Computed values

Within DFT-r2SCAN, tetragonal SrAgTeBr in P4/nmm is found to have a conduction-band effective mass of 0.22 m₀.
monoclinic YScO$_{4}$ in Cm (-1% (001) biaxial strain) was studied in rSCAN, where its conduction-band effective mass equals 1.54 m₀.
monoclinic C$_{2}$N$_{4}$O$_{4}$Se$_{3}$ in C2/c was studied in optPBE-vdW, where its conduction-band effective mass equals 2.07 m₀.
rhombohedral MgZnC$_{2}$N$_{4}$ in R$\bar{3}$m was studied in mBEEF, where its conduction-band effective mass equals 0.83 m₀.
Within r2SCAN+D3(BJ), hexagonal WSSe in P$\bar{6}$m2 (+1% (0001) biaxial strain) is found to have a conduction-band effective mass of 0.41 m₀.
Within TASK, tetragonal AlB$_{4}$N$_{5}$ in I$\bar{4}$m2 (under biaxial strain of -1.5% in the (100) plane, other dimensions fixed) is found to have a conduction-band effective mass of 0.47 m₀.
Within mBJ, tetragonal K$_{2}$HgSiTe$_{4}$ in I$\bar{4}$2m (under uniaxial strain of +1.5% in the [001] direction) is found to have a conduction-band effective mass of 0.43 m₀.
Within rVV10, monoclinic C$_{10}$H$_{8}$N$_{2}$S$_{2}$ in P2$_{1}$/c (under 1.5 GPa pressure) is found to have a conduction-band effective mass of 1.29 m₀.
Within AM05, KHCl2 in R-3m is found to have a conduction-band effective mass of 0.52 m₀.
rhombohedral MgHg$_{2}$Be$_{2}$Te$_{5}$ in R3m was studied in DFT-PBEsol, where its conduction-band effective mass equals 0.08 m₀.
Within DFT-r2SCAN, rhombohedral Ga$_{4}$B$_{3}$As$_{7}$ in R3m is found to have a conduction-band effective mass of 0.13 m₀.
Within DFT-PBEsol, orthorhombic Li$_{2}$ScInS$_{4}$ in P222$_{1}$ is found to have a conduction-band effective mass of 0.50 m₀.